{"compound": "Pt", "space_group": "Fm-3m", "system": "neutral H in an interstitial position, 27-atom supercell, referenced to the pure elements", "method": "GGA-PBE", "remark": "doubtful: it includes the strain energy of another functional's geometry", "E_f [eV]": 0.83}